At the ωB97M-V/SMD//B3LYP-D4 with no outer waters level, [Hg(C3H2O4)2(H2O)]²⁻ in aqueous solution (distorted seesaw, singlet, ligand bound by 3 carboxyl O; ligand, in any protonation state: malonate) shows a net atomic charge of mercury from intrinsic atomic orbitals of 1.42 e, a mean intrinsic atomic orbital charge per malonate ligand of -1.69 e, an intrinsic atomic orbital (IAO) charge of the aqua ligand of -0.04 e and a q_IAO(most positive H) of 0.412 e.